Simulation summary

HSE run on HfO2 (Pca21), Zr on Hf's site next to a vacancy of O, charge -1, spin 1/2, on the O site with 4 Hf at a mean 2.18 Å, about C1 symmetry, nucleus: Hf with 6 O at 2.05 to 2.22 Å, 3.22 Å from the atom with the most spin (remark: the electron may be partly the host's own) finished: site spin magnetisation (Voronoi-cell integration) = 0.083 electrons, p-projected spin magnetization within the atom's PAW sphere = 0.002 electrons, atomic d spin population ρd (PAW sphere) = 0.053 electrons